r²SCAN+D3(BJ) run on As8Te3 (R-3m) finished: enthalpy of formation = 0.04 eV atom⁻¹
TM run on V4CrIr5 (P4/mmm) (remark: doubtful: it includes the strain energy of another functional's geometry) finished: enthalpy of formation = -0.42 eV atom⁻¹